Crystal, Space group, System, Theory, Result
hexagonal close-packed zinc metal, -, biaxially strained by +4.5% in the (11-20) plane, LDA, mean density of states in a window of roughly ±0.2 eV centred on E_F 0.239 states/eV per atom; mean carrier speed at the Fermi energy 12.95 10⁵ m/s; elastic strain energy 32.35 meV/atom; avg. in-plane stress (+ = tension) 6.979 GPa
cubic lanthanum hexaboride, Pm-3m, biaxially strained by -0.8% in the (001) plane, GGA-PBEsol, mean density of states in a window of roughly ±0.2 eV centred on E_F 0.127 states/eV per atom; elastic strain energy 2.069 meV/atom; avg. in-plane stress (+ = tension) -4.227 GPa
hexagonal boron monophosphide, P-6m2, -, WC, mean density of states in a window of roughly ±0.2 eV centred on E_F 0.308 states/eV per atom; mean carrier speed at the Fermi energy 14.11 10⁵ m/s; energy relative to zinc blende 1258 meV/atom
rocksalt scandium monophosphide, Fm-3m, external pressure of 16 GPa, PW91, mean density of states in a window of roughly ±0.2 eV centred on E_F 0.130 states/eV per atom